Computed values

In3Ga2Sb5 (R3m), +1.5% biaxial strain parallel to (0001), zero out-of-plane strain by DFT (LDA) → E_strain 5.113 meV atom⁻¹, average in-plane normal stress (+ tensile, − compressive) 1.650 GPa
TaSiC2 (P3m1), P3m1 order with 12% unlike pairs by DFT-PBEsol → crystallographic density D_x 7.972 g/cm3, average nearest-neighbor distance 1.962 Å, unit-cell parameter a 3.209 Å, lattice constant c 21.78 Å
NiCoO2 (R-3m) by vdW-DF → V/N 10.2 Å^3/atom
Sc2AlIn3N6 (P1), under 5 GPa pressure by DFT-PBEsol → V/N 13.8 Å^3/atom